Calculated properties

In substituting for Sn (9-fold site) in Y3NiSn5 [P31m] (1 in 15) was studied in r2SCAN meta-GGA, where its electronic density of states near the Fermi level (within about 0.4 eV) equals 0.564 states/eV per atom. Ir5Sn7 [No. 107] was studied in r2SCAN meta-GGA, where its electronic density of states near the Fermi level (within about 0.4 eV) equals 0.354 states/eV per atom. NiTeO [P4/nmm] was studied in DFT (PBEsol), where its electronic density of states near the Fermi level (within about 0.4 eV) equals 0.738 states/eV per atom. Within r2SCAN meta-GGA, Si incorporated on the Ga sublattice in V2Ni9Ga [No. 123] (1-in-4 replacement) is found to have an electronic density of states near the Fermi level (within about 0.4 eV) of 0.821 states/eV per atom, a spin polarization near the Fermi level of 37.32 % and a largest local spin magnetic moment μ_spin of 0.576 μB. A neutral Zn-site vacancy in Zr2ZnN [No. 194] (32-atom supercell) was studied in HSE06 hybrid DFT, where its electronic density of states near the Fermi level (within about 0.4 eV) equals 0.401 states/eV per atom. N substituting for O in Y2BiO2 [I4/mmm] (1 in 10) was studied in HSE03 (remark: doubtful), where its electronic density of states near the Fermi level (within about 0.4 eV) equals 0.124 states/eV per atom. Neutral antisite Ni on the Pt sublattice in WPtNi2 [No. 119] (36-atom supercell) was studied in MVS, where its electronic density of states near the Fermi level (within about 0.4 eV) equals 0.636 states/eV per atom. O substituting for N (site 2 of 5) in Hf3Ti4C2N5 [R3m] (6.67% O) was studied in DFT (PBEsol), where its electronic density of states near the Fermi level (within about 0.4 eV) equals 0.321 states/eV per atom.